Simulation summary

[hybrid DFT (HSE06)] Tl2HgSnTe4 in I-42m, (100) surface, 16.8 Å film: mean distance to the nearest neighbour = 2.966 Å, distance between the film's outermost nuclei = 15.96 Å, shortest distance between two atoms = 2.753 Å
[DFT (r2SCAN)] CaYPd₄Al₂ intermetallic in P6̄m2, (112̄0) surface plane, thickness t = 4.3 Å: mean distance to the nearest neighbour = 2.544 Å, distance between the film's outermost nuclei = 2.483 Å, shortest distance between two atoms = 2.438 Å
[DFT (r2SCAN)] Ni₂Sn₃ intermetallic in P6₃/mmc, (0001) surface plane, thickness t = 18.5 Å: mean distance to the nearest neighbour = 2.573 Å, distance between the film's outermost nuclei = 16.68 Å, shortest distance between two atoms = 2.484 Å
[DFT (r2SCAN)] Ti₃Fe₂Ga intermetallic in P4/mmm, (110) surface plane, thickness t = 4.1 Å: mean distance to the nearest neighbour = 2.427 Å, distance between the film's outermost nuclei = 2.133 Å, shortest distance between two atoms = 2.333 Å
[r2SCAN+D3(BJ)] TiSnS₃Se in Cm, isolated sheet, 2L: mean distance to the nearest neighbour = 2.494 Å, height between the outermost atoms = 8.982 Å, mean spacing of the layers = 5.946 Å
[DFT (r2SCAN)] K₄MgCdSn₂ intermetallic in P6̄m2, (112̄0) surface plane, thickness t = 7.8 Å: mean distance to the nearest neighbour = 3.171 Å, distance between the film's outermost nuclei = 6.700 Å, shortest distance between two atoms = 2.771 Å
[DFT (r2SCAN)] Y₃CBi(100) surface in P4/mbm, thickness t = 3.4 Å: mean distance to the nearest neighbour = 2.473 Å, distance between the film's outermost nuclei = 2.429 Å, shortest distance between two atoms = 2.241 Å
[DFT (r2SCAN)] TaZn₃ intermetallic in P6₃/mmc, (0001) surface plane, thickness t = 6.7 Å: mean distance to the nearest neighbour = 2.690 Å, distance between the film's outermost nuclei = 4.614 Å, shortest distance between two atoms = 2.671 Å
[DFT (PBEsol)] LaTaGe, (100) film, about 8 Å thick (on the ordered crystal's own axes), with Ce for the outermost La: mean distance to the nearest neighbour = 2.788 Å, height between the outermost atoms = 6.208 Å, distance from a replaced site to the nearest atom of the rest of the film = 3.003 Å
[DFT (r2SCAN)] MgTi₂Mo intermetallic in P4/mmm, (110) surface plane, thickness t = 6.8 Å: mean distance to the nearest neighbour = 2.691 Å, distance between the film's outermost nuclei = 4.613 Å, shortest distance between two atoms = 2.573 Å
[DFT (r2SCAN)] rubidium mercury bismuth bromide RbHgBiBr₆ in P312, (112̄0) surface plane, thickness t = 14.6 Å: mean distance to the nearest neighbour = 2.749 Å, distance between the film's outermost nuclei = 14.38 Å, shortest distance between two atoms = 2.467 Å
[DFT (r2SCAN)] tin mercury sulfide Sn₂HgS₃ in I4/mmm, (110) surface plane, thickness t = 11.5 Å: mean distance to the nearest neighbour = 2.523 Å, distance between the film's outermost nuclei = 9.238 Å, shortest distance between two atoms = 2.461 Å